Calculated properties

A B atom (in C4H10BO2; bonded to 2 O, and to O of the surface) of the adsorbed product of the step O-H* + B(OEt)3 → O-B(OEt)2* + EtOH on hydroxylated α-cristobalite SiO2(101) (single silanols, 4.9 OH/nm²) (coverage 0.61 per nm²) was studied in r2SCAN+rVV10 (remark: the product may have lower forms), where its B-O bond length (min) equals 1.35 Å, its maximum B–O bond length equals 1.37 Å, its boron–oxygen bond distance to the surface equals 1.37 Å and its vertical offset Δz from the highest non-H atom of the pre-adsorption surface equals 0.9 Å.